formula & symmetry & system & theory & remark & result \\
\hline
tetragonal BaFeCoAs$_2$ & I$\bar{4}$m2 & (100)-plane biaxial strain: +1.2% & PBE & - & density of electronic states g(E) within roughly 0.2 eV on either side of the Fermi level 0.573 states/eV per atom; energy difference ΔE with respect to the unstrained lattice 2.572 meV/atom; direction-averaged in-plane stress σ$_{ip}$ (positive for tension) 1.763 GPa \\
tetragonal BaRhAgAs$_2$ & I$\bar{4}$m2 & - & PBEsol & - & density of electronic states g(E) within roughly 0.2 eV on either side of the Fermi level 0.668 states/eV per atom \\
tetragonal Ni$_2$Cu$_3$Al$_5$ & P4/mmm & sheared by +4.5% between the [001] and [100] axes & PBEsol & - & density of electronic states g(E) within roughly 0.2 eV on either side of the Fermi level 0.231 states/eV per atom \\
GeTaCSn & P3m1 & - & PBE & - & density of electronic states g(E) within roughly 0.2 eV on either side of the Fermi level 0.529 states/eV per atom; ⟨v$_F$⟩ 4.268 10⁵ m/s; elastic modulus C$_{11}$ 96.32 GPa; elastic modulus C$_{12}$ 101.8 GPa; elastic modulus C$_{13}$ 61.89 GPa; elastic modulus C$_{33}$ 214.9 GPa \\
hexagonal tungsten mononitride & P6$_3$mc & (10$\bar{1}$0)-plane biaxial strain: -1.2% & PBE & - & density of electronic states g(E) within roughly 0.2 eV on either side of the Fermi level 0.649 states/eV per atom; ⟨v$_F$⟩ 4.034 10⁵ m/s \\
TaPtAs2Cl2 & Pm & on the lattice of TaPtAs2Br2 & LDA & - & density of electronic states g(E) within roughly 0.2 eV on either side of the Fermi level 0.346 states/eV per atom \\
NiAs-type PtPb & - & (10$\bar{1}$0)-plane biaxial strain: -0.5% & PBE & - & density of electronic states g(E) within roughly 0.2 eV on either side of the Fermi level 0.514 states/eV per atom; ⟨v$_F$⟩ 7.571 10⁵ m/s; energy difference ΔE with respect to the unstrained lattice 0.480 meV/atom; direction-averaged in-plane stress σ$_{ip}$ (positive for tension) -0.696 GPa \\
RuCoNiSi6 & Imm2 & - & MS2 & - & density of electronic states g(E) within roughly 0.2 eV on either side of the Fermi level 0.314 states/eV per atom \\
trigonal B$_3$AlN$_2$As$_2$ & P3m1 & keeping the B$_3$AlN$_2$P$_2$ lattice & r2SCAN & - & density of electronic states g(E) within roughly 0.2 eV on either side of the Fermi level 0.016 states/eV per atom \\
tetragonal copper silver sulfide & P4/nmm & at a pressure of 4 GPa & LDA & doubtful & density of electronic states g(E) within roughly 0.2 eV on either side of the Fermi level 0.080 states/eV per atom \\
Ni2Cu3 & C2/m & +1.2% biaxial strain in the (001) plane & LDA & doubtful & density of electronic states g(E) within roughly 0.2 eV on either side of the Fermi level 0.784 states/eV per atom \\
LaAl2Ge2 & P-3m1 & - & PBE+SOC & - & density of electronic states g(E) within roughly 0.2 eV on either side of the Fermi level 0.370 states/eV per atom \\